Simulation summary

[AM05] La2GeMoO8 (I-4): calculated band gap = 2.65 eV
[SCAN] TiNbZn2 (P4/mmm), uniaxially strained by +1% along [100]: calculated band gap = 0.00 eV